HSE06 ΔSCF on r2SCAN+rVV10 geometries predicts that a C atom (in C4H10AlO; bonded to H, O and 2 C) of reacted AlMe2(OiPr) (split into C4H10AlO (on O) and CH3 (on Si)) on amorphous SiO₂ bearing 4.1 OH groups per square nanometer (surface coverage 0.69 nm⁻²) (remark: its lab check passed, but had no case like this; one small patch, and a learned potential made the glass; the surface is metastable, as it has a lower form; other products may be lower) has a C 1s core-level binding energy (CLBE, from the surface's pre-adsorption vacuum level, aligned to one measured peak) of 292.21 eV.